First-principles data

AlYO3 (#62), Fe incorporated on the Al sublattice, 1 out of 8 by DFT (PBEsol) (remark: doubtful: two programs disagree under PBEsol) → substitution energy 5.1 eV